## NbTiC2 (space group R-3m), dilute Ge solute
r²SCAN results
heat of solution of Ge: 3.40 eV
heat of solution of Ge at saturation: 3.40 eV
change of volume by one atom of Ge: 12.2 Å³

## Zr5Si4 (space group P41212), dilute Ge solute
r²SCAN results
heat of solution of Ge: -1.19 eV
heat of solution of Ge at saturation: -0.02 eV
change of volume by one atom of Ge: 1.6 Å³